- YScInN$_3$ (No. 156): PET-MAD-S 1.6 (machine-learned potential) bulk modulus 174 GPa
- HgZn3SeSTe2 (Cm): Stillinger-Weber (force field) bulk modulus 68 GPa
- W$_2$MoS$_9$ (No. 65): PET-OMAD-S (machine-learned potential) bulk modulus 74 GPa
- Cu3PS4 (P21): PET-OMAD-S (machine-learned potential) bulk modulus 79 GPa
- fcc metallic silver: DFT-LDA bulk modulus 136 GPa [expt.: bulk modulus 103.6 GPa (fcc, 298 K)]
- SiMoN$_2$F$_4$ (No. 38): PET-MAD-S 1.6+D3(BJ) (machine-learned potential) bulk modulus 25 GPa
- Ti$_2$N$_2$O (No. 36): SevenNet-0+D3(BJ) (machine-learned potential) bulk modulus 38 GPa
- BaEuAl8 (Cmmm): MACE-MPA-0 (machine-learned potential) bulk modulus 56 GPa
- LiPdIn$_2$ (No. 225): PET-OMat-S (machine-learned potential) bulk modulus 67 GPa
- WMo (No. 65): GGA-PBE bulk modulus 283 GPa
- TaNb$_3$Mo$_2$C$_3$ (No. 156): PET-OMat-S (machine-learned potential) bulk modulus 231 GPa
- CdHgZnSe3 (P3m1): PET-MAD-S 1.6 (machine-learned potential) bulk modulus 51 GPa
- L12 Pt3Sn (Pm-3m): optB88-vdW bulk modulus 199 GPa
- In$_3$Ga$_2$Sb$_5$ (No. 8): PET-MAD-S 1.6+D3(BJ) (machine-learned potential) bulk modulus 46 GPa
- Ni3Ag2Cu7 (P-4m2): PET-OMat-S (machine-learned potential) bulk modulus 146 GPa
- CuCo$_2$O$_2$S$_2$ (No. 74): SevenNet-0 (machine-learned potential) (remark: doubtful: it relaxed to a cell whose proportions differ from the given one's by over 8%) bulk modulus 131 GPa